Simulation summary

1. CrRbSe₂ (R3m), v(Se) (q = 0) center (site 1 of 2), 28-atom cell: DFT (LDA) cell spin magnetic moment 23 μB, largest single-site spin moment (m_max) 3.645 μB